Simulation summary

gaseous NiCl2(NHMe2), name: dichloro(dimethylamine)nickel by PBE0-D3(BJ)//ωB97X-D3(BJ) (remark: not checked against measurements; a ground state's spin is unsure) → adiabatic ionization energy (the cation is in loosely held pieces) 9.17 eV
free pair of neutral fluorine and indium atoms, b = 0 trajectory on the lowest electronic state found, as a function of relative translational energy by scalar-relativistic LDA (remark: not checked against measurements) → distance of closest approach (at 1 eV) 1.437 Å, distance of closest approach (at 3 eV) 1.398 Å, distance of closest approach (at 10 eV) 1.301 Å, distance of closest approach (at 30 eV) 1.150 Å, distance of closest approach (at 100 eV) 0.918 Å, distance of closest approach (at 300 eV) 0.690 Å
anatase TiO2 in I41/amd, point defect Si(Ti) by r2SCAN (remark: this charge state isn't settled) → Bader charge of the Si atom (defect charge +4) 3.34 e, Bader charge of the Si atom (defect charge +3) 3.33 e, Bader charge of the Si atom (defect charge 0) 3.34 e
gaseous Si(NMe2)2(OH), name: bis(dimethylamido)(hydroxo)silicon by ωB97M-V//ωB97X-D3(BJ) → share of the orbital emptied by vertical ionization that lies outside the free atoms' occupied shells 5 %, root-mean-square radius of the orbital emptied by vertical ionization 1.8 Å
the reaction CH3CH2CH2C* → CH3CH2CHC* + H* on Ru(10-15) by r2SCAN+rVV10//rev-vdW-DF2 (remark: not checked against measurements) → reaction energy (each species adsorbed separately) -0.38 eV
baddeleyite (ZrO2), O vacancy, O site, CN = 4, q = +2, no phonon-carrier scattering, directional avg. by HSE06 (partly with r2SCAN force constants) + T-matrix and Boltzmann transport (remark: the same calculation in r2SCAN missed its lab check on dopants that give free carriers; the defect's scattering is probably a little low; the host's anharmonic force constants fit less well than usual; a lower structure may have been missed; this charge state may not be the stable one) → lattice thermal conductivity at 300 K (1e17 defects/cm³) 11.1 W/(m K), lattice thermal conductivity at 300 K (1e18 defects/cm³) 11.1 W/(m K), lattice thermal conductivity at 300 K (1e19 defects/cm³) 10.9 W/(m K), lattice thermal conductivity at 300 K (1e20 defects/cm³) 9.40 W/(m K), lattice thermal conductivity at 300 K (1e21 defects/cm³) 5.56 W/(m K)
amorphous ternary oxide containing indium and zinc in a mole ratio of 5 to 1, O atom (bonded to 4 In; 3.19 Å from the defect) at an O vacancy holding one H (charge -1; as H on metal; the missing O was bonded to 3 In; nearest metals In at 1.9 Å, In at 2.0 Å, In at 2.4 Å, In at 2.7 Å and Zn at 4.0 Å) by LAK on r2SCAN geometries (remark: such values missed their lab check; a learned potential made the glass; the structure isn't a minimum in HSE06; it may ionize in a larger cell; metals trap two of the electrons, and in HSE06 such forms are almost never as stable as charge +1; the sign means little, as η is near 1) → quadrupole coupling C_Q of ¹⁷O -2.07 MHz
Y/W co-substituted Pca2₁ ZrO2 (Y on 12.5% of cation sites, W on 6.25% of cation sites), fully relaxed, one Zr26Y4W2O64 special quasirandom structure (SQS), single-domain, x_1 along the long axis and x_3 along P, with P referenced to fluorite by PBEsol (remark: not checked against measurements) → elastic constant C44 76 GPa, elastic constant C55 70 GPa, elastic constant C66 101 GPa
diamond cubic Si, Al(Si)–Al(Si) center, charge -1, spin 1/2, about D3d symmetry, nucleus: Si with 4 Si at 2.34 to 2.36 Å, 3.89 Å from the atom with the most spin, mean of 12 alike by HSE06 (remark: the isotropic part lacks core polarization) → principal ²⁹Si hyperfine value (smallest in size) 1.07 MHz, principal ²⁹Si hyperfine value (middle in size) 1.23 MHz, principal ²⁹Si hyperfine value (largest in size) 1.52 MHz
clean copper (111) surface, reaction EtI → I* + C2H5* (EtI = iodoethane), 0.88 nm² surface unit cell by r2SCAN+rVV10 (remark: this method missed its lab check on barriers) → activation barrier (from the adsorbed state) 0.26 eV, transition-state energy (relative to the separated reactants) -0.61 eV
amorphous In-Ga-Zn-O (In:Ga:Zn = 5:1:6), O atom (bonded to 3 In and 1 Zn; 2.44 Å from the defect) at an O vacancy holding two H (charge 0; as two H on metals; the missing O was bonded to 1 In and 3 Zn; nearest metals Zn at 1.9 Å, Zn at 1.9 Å, In at 2.1 Å, Zn at 2.2 Å and In at 3.6 Å) by r2SCAN (remark: such values missed their lab check; a learned potential made the glass) → quadrupole coupling C_Q of ¹⁷O 2.96 MHz, field-gradient asymmetry η 0.33
the gas-phase reaction TiCl3 → TiCl2 + Cl by a collision-limit estimate on r2SCAN-D4//PBE0-D3(BJ) with Lindemann falloff (remark: not checked against measurements) → log10 of an upper bound on the rate constant in s⁻¹ (300 °C, in 100 Pa of N2) -27.3
corundum-type Ga2O3, point defect As(Ga), neutral charge state, defect density 1×10²⁰ cm⁻³ by PBEsol (partly with r2SCAN force constants) + T-matrix and Boltzmann transport (remark: the same calculation in r2SCAN missed its lab check) → mean phonon-defect scattering rate from the force-constant change alone (1.5 THz) 0.99 ns⁻¹, mean phonon-defect scattering rate from the force-constant change alone (2 THz) 3.6 ns⁻¹, mean phonon-defect scattering rate from the force-constant change alone (3 THz) 46 ns⁻¹, mean phonon-defect scattering rate from the force-constant change alone (4 THz) 64 ns⁻¹, mean phonon-defect scattering rate from the force-constant change alone (6 THz) 20 ns⁻¹, mean phonon-defect scattering rate from the force-constant change alone (8 THz) 64 ns⁻¹
Rh in Fm-3m, under equibiaxial tensile strain in the (110) plane, relaxed along the normal by r2SCAN (remark: run without spin, though a magnetic state lies lower at the highest stress) → strain energy (at 0.8% biaxial strain) 3.1 meV/atom, strain energy (at 2% biaxial strain) 18.9 meV/atom, strain energy (at 4% biaxial strain) 71.5 meV/atom, strain energy (at 6% biaxial strain) 151.7 meV/atom, strain energy (at 8% biaxial strain) 253.4 meV/atom
amorphous In-Ga-Zn oxide (In:Ga:Zn = 1:3:2), O atom (bonded to 1 Ga and 3 Zn at 1.90 to 2.02 Å), defect-free, quenched sample 3 by r2SCAN with semicore states (remark: such values missed their lab check; a learned potential made the glass) → quadrupole coupling C_Q of ¹⁷O 3.01 MHz
amorphous sp²-bonded BN, one Cl2 molecule, at one cell's lowest site, centred 3.04 Å from the nearest atom of the undisturbed glass, closest contact Cl to B 3.05 Å by rev-vdW-DF2 on r2SCAN+rVV10 geometries (remark: not checked against measurements; the glass is a bond-switching model; for the intact gas, which may also react with the glass) → solution energy (from the free gas, negative if bound) -0.63 eV
surface-bound SiBr4 on silicon-terminated Mo3Si(110) by detailed balance with unit sticking on rev-vdW-DF2 (remark: this method missed its lab check on binding energies) → log10 of the desorption rate constant in s⁻¹ (200 °C) 10.2, log10 of the desorption rate constant in s⁻¹ (300 °C) 11.2, log10 of the desorption rate constant in s⁻¹ (400 °C) 11.9
unpassivated CaO(100) surface, reaction Ca* + SiCl4(g) → [1 Si in Ca's place, with 2 Cl adsorbed]* + CaCl2(g) at a top Ca atom (originally bonded to 5 O), surface unit cell of 1.37 nm² by RPBE//r2SCAN+rVV10 (remark: not checked against measurements) → reaction energy of the conversion -2.53 eV
zinc blende GeSi, point defect Re(Ge) by DD-RSH-CAM (remark: spin-orbit coupling matters here, and is left out; less sure for a partly filled d or f shell) → transition level above valence band (0/-1) 0.08 eV, transition level below conduction band (0/-1) 0.93 eV
a-InGaZnO4 (low density, 5.53 g/cc), O atom (bonded to 1 In and 3 Zn; 3.70 Å from the defect) at an O vacancy holding one H (charge -1; as H on metal; the missing O was bonded to 2 In and 1 Ga; nearest metals In at 1.9 Å, Ga at 1.9 Å, In at 2.1 Å, Zn at 3.9 Å and Zn at 3.9 Å) by LAK on r2SCAN geometries (remark: such values missed their lab check; a learned potential made the glass; metals trap two of the electrons, and in HSE06 such forms are almost never as stable as charge +1) → quadrupole coupling C_Q of ¹⁷O 2.03 MHz
amorphous In2O3, O atom (bonded to 3 In; 2.76 Å from the defect) at interstitial H (charge -1; as H on metal; nearest metals In at 1.9 Å, In at 2.0 Å, In at 2.9 Å, In at 3.1 Å and In at 3.1 Å) by HSE06 on r2SCAN geometries (remark: such values missed their lab check; a learned potential made the glass; usually not the lowest form at this charge) → quadrupole coupling C_Q of ¹⁷O 5.50 MHz
Al(CH3CH(CH2)CH3)2 + RhCl3 → Al(CH3CH(CH2)CH3)2Cl + RhCl2 (all species adsorbed, RhAl(110), Al/Rh termination) by harmonic transition-state theory on r2SCAN+rVV10//rev-vdW-DF2 (remark: the same calculation in rev-vdW-DF2 missed its lab check on barriers) → log10 of the forward rate constant in s⁻¹ (200 °C, per site at unit coverages) 3.0, log10 of the forward rate constant in s⁻¹ (300 °C, per site at unit coverages) 4.8, log10 of the forward rate constant in s⁻¹ (400 °C, per site at unit coverages) 6.0
monoclinic HfO2 in P21/c, Hf-site vanadium, total magnetic moment 0 μB for q = +1 and 1 μB for q = 0 by r2SCAN (remark: the host also self-traps holes; such energies were too low in their lab check) → vertical emission energy if radiative (hole capture at charge 0) 0.49 eV, vertical photoionization energy (hole release from charge +1) 2.29 eV
gas-phase reaction Hf(SiH3)(OMe)3 → Hf(OMe)3 + SiH3 by PBE0-D3(BJ) (remark: not checked against measurements) → bond dissociation enthalpy at 298 K 272.1 kJ/mol, reaction entropy at 298 K and 1 bar 182 J/(mol K)